Calculated properties

Within DFT (PBEsol), rhombohedral BaLa₂Ir in R-3m (-0.5% biaxial strain in the (0001) plane) is found to have a density of electronic states g(E) within roughly 0.2 eV on either side of the Fermi level of 0.917 states/eV per atom, an energy relative to the unstrained structure of 0.325 meV atom⁻¹ and a direction-averaged in-plane stress σip (positive for tension) of -0.311 GPa.

cubic Sr₆Ga₂O in Fm-3m was studied in hybrid DFT (HSE06), where its density of electronic states g(E) within roughly 0.2 eV on either side of the Fermi level equals 1.033 states/eV per atom, its c11 equals 20.39 GPa, its c12 equals 30.60 GPa and its c44 equals 22.61 GPa.

Within DFT (LDA), hexagonal Y₄InGaN₂ in P-6m2 is found to have a density of electronic states g(E) within roughly 0.2 eV on either side of the Fermi level of 0.631 states/eV per atom.

Within SCAN, cubic MgTaIr₂ in Fm-3m is found to have a density of electronic states g(E) within roughly 0.2 eV on either side of the Fermi level of 0.927 states/eV per atom and an average vF of 3.242 10⁵ m/s.

Within DFT (LDA), CaCoCuSi2 in I-4m2 is found to have a density of electronic states g(E) within roughly 0.2 eV on either side of the Fermi level of 0.656 states/eV per atom.

orthorhombic MgLa₃N in Pmmm (-1% biaxial strain in the (010) plane) was studied in hybrid DFT (HSE06), where its density of electronic states g(E) within roughly 0.2 eV on either side of the Fermi level equals 0.816 states/eV per atom, its energy relative to the unstrained structure equals 1.355 meV atom⁻¹ and its direction-averaged in-plane stress σip (positive for tension) equals -0.728 GPa.

C15 LuNi₂ (on the lattice of PuNi2) was studied in PBEsol+SOC, where its density of electronic states g(E) within roughly 0.2 eV on either side of the Fermi level equals 0.627 states/eV per atom and its largest single-site spin moment (m_max) equals 0.000 μ_B.

Ni5Co2Sn in I4/mmm (at 10 GPa) was studied in SCAN+rVV10, where its density of electronic states g(E) within roughly 0.2 eV on either side of the Fermi level equals 0.738 states/eV per atom, its electron spin polarization in an energy window around EF equals -51.32 % and its largest single-site spin moment (m_max) equals 1.946 μ_B.

Within SCAN, CaRuFeP2 in I-4m2 (on the lattice of SrRuFeP2) is found to have a density of electronic states g(E) within roughly 0.2 eV on either side of the Fermi level of 0.461 states/eV per atom.

trigonal TiMo₅ in P-3m1 was studied in AM05, where its density of electronic states g(E) within roughly 0.2 eV on either side of the Fermi level equals 0.533 states/eV per atom.

Within MS-B86bl, orthorhombic Mg₂Cd₃AuCu₂ in C222 is found to have a density of electronic states g(E) within roughly 0.2 eV on either side of the Fermi level of 0.231 states/eV per atom.

Within DFT (r2SCAN), tetragonal Nb₂Mn₃Al in P4/mmm is found to have a density of electronic states g(E) within roughly 0.2 eV on either side of the Fermi level of 0.740 states/eV per atom, an electron spin polarization in an energy window around EF of -1.60 % and a largest single-site spin moment (m_max) of 3.086 μ_B.

Within DFT (PBEsol), rhombohedral Y₄N₃ in R-3m is found to have a density of electronic states g(E) within roughly 0.2 eV on either side of the Fermi level of 0.225 states/eV per atom.

Within PBEsol+D3(BJ)-ATM, hexagonal Sc₃Pd₂Zn₃Ga in P-6 (remark: doubtful) is found to have a density of electronic states g(E) within roughly 0.2 eV on either side of the Fermi level of 0.609 states/eV per atom.

Within WC, tetragonal In₃GaAs₃Sb in P4/mmm is found to have a density of electronic states g(E) within roughly 0.2 eV on either side of the Fermi level of 0.533 states/eV per atom.

Y5LiIn4 in P4/mmm was studied in AM05, where its density of electronic states g(E) within roughly 0.2 eV on either side of the Fermi level equals 0.743 states/eV per atom.

Within AM05, monoclinic platinum dibismuthide in C2/m is found to have a density of electronic states g(E) within roughly 0.2 eV on either side of the Fermi level of 0.358 states/eV per atom.

Within LAK, tetragonal HgGeBi₂ in I-42d is found to have a density of electronic states g(E) within roughly 0.2 eV on either side of the Fermi level of 0.137 states/eV per atom.

NiAg8 in I4/mmm was studied in WC (remark: doubtful: the k-mesh, or the interpolation on it, may be too coarse), where its density of electronic states g(E) within roughly 0.2 eV on either side of the Fermi level equals 0.344 states/eV per atom.

Within DFT (LDA), orthorhombic BaCuGa₂ in Cmcm is found to have a density of electronic states g(E) within roughly 0.2 eV on either side of the Fermi level of 0.462 states/eV per atom.

Within DFT (PBEsol), orthorhombic Ti₅Fe₃ in Cmmm (remark: doubtful) is found to have a density of electronic states g(E) within roughly 0.2 eV on either side of the Fermi level of 1.176 states/eV per atom.

Within DFT (r2SCAN), orthorhombic MoRu₆Co in Cmm2 (+1.6% uniaxial strain along [010]) is found to have a density of electronic states g(E) within roughly 0.2 eV on either side of the Fermi level of 0.979 states/eV per atom, an energy relative to the unstrained structure of 5.259 meV atom⁻¹ and a uniaxial stress σ (positive in tension) of 7.883 GPa.

Within DFT (LDA), trigonal NaHf₂Cl₆ in P-31m is found to have a density of electronic states g(E) within roughly 0.2 eV on either side of the Fermi level of 0.773 states/eV per atom.

Ru4Cu3Al3 in Cm (+1.6% biaxial strain in the (001) plane) was studied in optB88-vdW, where its density of electronic states g(E) within roughly 0.2 eV on either side of the Fermi level equals 0.879 states/eV per atom.

hexagonal ditantalum nitride in P-31m (+0.75% biaxial strain in the (0001) plane) was studied in rSCAN, where its density of electronic states g(E) within roughly 0.2 eV on either side of the Fermi level equals 0.328 states/eV per atom.

Within DFT (LDA), orthorhombic Sc₄O in Cmce is found to have a density of electronic states g(E) within roughly 0.2 eV on either side of the Fermi level of 1.682 states/eV per atom.

Within DFT (r2SCAN), Hf2Ti2PdCu in Cmmm (-3.6% biaxial strain in the (001) plane, other dimensions held) is found to have a density of electronic states g(E) within roughly 0.2 eV on either side of the Fermi level of 0.573 states/eV per atom, an energy relative to the unstrained structure of 47.13 meV atom⁻¹ and a direction-averaged in-plane stress σip (positive for tension) of -12.90 GPa.

Within TASK, rhombohedral In₄NAs₂Sb in R3m (-1% uniaxial strain along [0001]) is found to have a density of electronic states g(E) within roughly 0.2 eV on either side of the Fermi level of 0.097 states/eV per atom.

AuTaS3 in Cmcm (at 4 GPa) was studied in OFR2, where its density of electronic states g(E) within roughly 0.2 eV on either side of the Fermi level equals 0.043 states/eV per atom.

tetragonal Ca₃CuN₂O in P4/mmm (+2% uniaxial strain along [001]) was studied in v2-sregTM, where its density of electronic states g(E) within roughly 0.2 eV on either side of the Fermi level equals 0.550 states/eV per atom.

Within vdW-DF-cx, Ti2ZrCo3 in P4/mmm is found to have a density of electronic states g(E) within roughly 0.2 eV on either side of the Fermi level of 0.865 states/eV per atom.

In the lab, unstrained Mn3Ge (hexagonal, P63/mmc) shows an ordered moment of 2 μB (for Mn, neutron diffraction). Within TM, cubic Mn₃Ge in Pm-3m (-1.5% uniaxial strain along [001]) is found to have a density of electronic states g(E) within roughly 0.2 eV on either side of the Fermi level of 1.023 states/eV per atom, an average vF of 2.074 10⁵ m/s, an electron spin polarization in an energy window around EF of 45.69 % and a largest single-site spin moment (m_max) of 1.802 μ_B.